First-principles data

crystal & symmetry & system & functional & remark & result \\
\hline
CHC on the (111) surface of rhodium precovered with 6.0 nitrogen atoms per nm² & - & slab area 1.01 × 10⁻¹⁴ cm² per cell & optB88-vdW//rev-vdW-DF2 & the same calculation in rev-vdW-DF2 missed its lab check on clean surfaces; the layer has a lower arrangement that the search missed & formation energy relative to CH₄(g) and H₂(g) 3.39 eV; E_ads − E_ads(clean surface), positive if weaker 0.82 eV \\
the reaction Ta(NH2)(Cp)* → TaCp(NH)* + H* on N-terminated ε-TaN(10-11) & - & - & optB88-vdW//rev-vdW-DF2 & the same calculation in rev-vdW-DF2 missed its lab check; the barrier may be too low, as DFT didn't follow the whole path & forward barrier Ea,fwd, referenced to the adsorbed reactant 0.47 eV \\
Ru(cod)(CO)3 adsorbed on Ru(0001) precovered with 7.5 O per nm² & - & 1.59 nm² cell, cod: 1,5-cyclooctadiene & r2SCAN+rVV10//rev-vdW-DF2 & the same calculation in rev-vdW-DF2 missed its lab check on clean surfaces; a ligand is bound by another atom than usual & ΔE_ads (negative for stable adsorption) -3.57 eV; E_ads − E_ads(clean surface), positive if weaker 1.22 eV \\
gaseous La(OH)(OiPr)2 & - & name: hydroxodiisopropoxolanthanum & binary-encounter-Bethe (BEB) theory on Hartree-Fock orbitals with an ωB97M-V threshold & not checked against measurements & total ionization cross section at an incident electron energy of 10 eV 0.365 Å²; total ionization cross section at an incident electron energy of 12 eV 1.26 Å²; total ionization cross section at an incident electron energy of 15 eV 3.57 Å²; total ionization cross section at an incident electron energy of 20 eV 9.11 Å²; total ionization cross section at an incident electron energy of 30 eV 17.3 Å²; total ionization cross section at an incident electron energy of 50 eV 24.8 Å² \\
Zr-substituted GaN (P63mc, Ga-site dopant fraction 6.25%, dopant concentration 2.7×10²¹ cm⁻³) & - & periodic charge-neutral doping, pristine r2SCAN lattice constants, SOC not included & LAK on r2SCAN geometries & the same calculation in HSE06 missed its lab check; dopant states pin the Fermi level, so the carrier count is an estimate & optical effective mass along the c axis (undoped host, rigid bands, same electron concentration) 0.481 m_e; in-plane (⊥ c) electron optical mass for the rigid-band host at equal carrier concentration 0.538 m_e \\
gas-phase dissociative ionization e⁻ + BMe2(NC4H8) → BMe2⁺ + NC4H8 + 2 e⁻ & - & ligand: pyrrolidino & PBE0-D3(BJ)//ωB97X-D3(BJ) & not checked against measurements & thermochemical threshold Eth(0 K) 11.19 eV \\
Ar at the Σ9 (114)[1-10] symmetric tilt grain boundary in bcc Mo & - & one solute atom per 0.84 nm² & r2SCAN meta-GGA & not checked against measurements & surface segregation energy from a substitutional site in bulk Mo, solute left at its as-cleaved site (negative if bound) -7.73 eV \\
hydroxylated monoclinic HfO₂(001) slab carrying 7.6 bridging OH groups per square nanometer & - & band of the antisymmetric Hf-O stretch of O bonded to two Hf and Mo (mixed with the antisymmetric Mo-O stretch of O bonded to two Hf and Mo; the higher in wavenumber of 2 such; one mode per cell) at the reacting site after the step O-H* + O-MoO2Cl* → (O)2MoO2* + HCl (earlier: MoO2Cl2 binds at O-H and loses Cl as HCl), computational cell 1.1 nm² in area & r2SCAN+rVV10 & such values missed their lab check in r2SCAN+rVV10; the product may have lower forms & harmonic frequency ω 655 cm⁻¹; ω_harm (D in place of H) 663 cm⁻¹ \\
tetragonal TiAl (titanium monoaluminide) & P4/mmm, tetragonal & L1₀, (001)[100] shear, other stresses relaxed & r2SCAN meta-GGA & not checked against measurements; run without spin, though a magnetic state lies lower at the highest stress; approximate; only a few wavevectors were tested & Cauchy stress at the first lattice instability (soft-phonon type) 17.4 GPa; shear strain (engineering) at the first loss of stability 19.1 % \\
wurtzite Al₀.₆₇Sc₀.₃₃N(0001) thin-film capacitor with its top and bottom Pt(111) electrodes shorted together & - & 8 cation planes thick, ordered alloy with zigzag chains of the rarer cation, fcc Pt strained to fit the film, single domain, with In in place of all the outermost cations at its top interface, polarized away from the top interface & spin-polarized r2SCAN+rVV10 on geometries relaxed without spin & the same calculation in HSE06 missed its lab check; an interface reacted & electron Schottky barrier height with polarization pointing away from the interface 2.52 eV; electron SBH at the interface on the head side of the polarization vector 2.05 eV; φBp at the interface where P points from the electrode into the film 0.65 eV; hole barrier Φh at the interface with positive bound polarization charge 1.12 eV \\
hydroxylated (001) surface of anatase TiO₂ with 4.7 terminal OH groups per nm² & - & C atom (bonded to 3 H and C) of intact adsorbed EtOH, θ = 0.78 nm⁻² & PBEsol ΔSCF on r2SCAN+rVV10 geometries & not checked against measurements; the real surface's full reconstruction is left out & core-level C 1s binding-energy shift relative to C bonded to 3 H and C in gaseous EtOH -0.34 eV \\
alpha-aluminum(III) oxide & R3̄c, rhombohedral & Al-site Cr (CrAl), charge +1, spin 1, about C1 symmetry, nucleus: O with 1 Cr at 1.85 Å and 3 Al at 1.89 to 2.03 Å, 1.85 Å from the atom with the most spin & DD-PBE0 on HSE06 geometries & - & ¹⁷O Fermi contact term 2.99 MHz; anisotropic ¹⁷O hyperfine coupling constant b (A∥ = a + 2b) -3.24 MHz; CQ(¹⁷O) -3.01 MHz; atomic spin population (Voronoi partitioning) 0.007 electrons \\